Computed values

Compound	Symmetry	System	Functional	Result
RbAgFeF6	Cccm	-	r2SCAN+U	theoretical least direct gap 0.91 eV
tetragonal NbVMn6	P4/mmm, #123	(201) facet	r2SCAN	surface energy 2.0 J/m2